monoclinic RbScCr4Te8 in C2/m; r2SCAN (remark: the magnetic order is undecided); maximum local moment m_max: 3.22 μ_B; net magnetization: 0.00 T; energy of the lowest non-ferromagnetic order relative to the ferromagnetic state: -1 meV per magnetic atom
tetragonal Mg4Ni2U2O11 in P4/mmm; r²SCAN+U; maximum local moment m_max: 1.67 μ_B; net magnetization: 0.00 T; energy of the lowest non-ferromagnetic order relative to the ferromagnetic state: -42 meV per magnetic atom
orthorhombic Ag2Cu7O8 in Pmmm; r2SCAN; maximum local moment m_max: 0.62 μ_B
orthorhombic CsMn2F5 in Pmmm; r2SCAN; maximum local moment m_max: 4.16 μ_B; net magnetization: 0.00 T; energy of the lowest non-ferromagnetic order relative to the ferromagnetic state: -38 meV per magnetic atom
tetragonal GdSc2GaAl in P4_2nm; r2SCAN; maximum local moment m_max: 7.63 μ_B; net magnetization: 1.04 T; absolute spin polarisation at the Fermi level: 5 %
rhombohedral nickel trifluoride in R-3; r²SCANh; maximum local moment m_max: 1.69 μ_B; net magnetization: 0.27 T; energy of the lowest non-ferromagnetic order relative to the ferromagnetic state: 8 meV per magnetic atom
Cs2CoFeSe4 in C2; r²SCAN+rVV10; maximum local moment m_max: 3.32 μ_B; net magnetization: 0.00 T; energy of the lowest non-ferromagnetic order relative to the ferromagnetic state: -211.9 meV per magnetic atom
orthorhombic Ba2CrO3 in Immm; r2SCAN; maximum local moment m_max: 2.79 μ_B; net magnetization: 0.00 T; energy of the lowest non-ferromagnetic order relative to the ferromagnetic state: -160 meV per magnetic atom